DFT results

- Y5Ge6 (space group Cmmm): DFT (PBEsol) electronic density of states near the Fermi level (within about 0.4 eV) 0.449 states/eV per atom
- SnGeBi2Te5 (space group R3m), Cl substituting for Te (next to 6 Bi), 1 in 20: PET-MAD-S 1.6 (machine-learned potential) (remark: doubtful: it includes the strain energy of another functional's geometry) substitutional energy -0.55 eV